Calculations on interstitial O next to interstitial O in hexagonal La2O3 in P-3m1 (charge -1, spin 1/2, about C1 symmetry) with DD-PBE0 on HSE06 geometries (remark: this charge is never the stable one) yield a net spin on all the La atoms of -0.01 electrons and a net spin on all the O atoms of 1.01 electrons.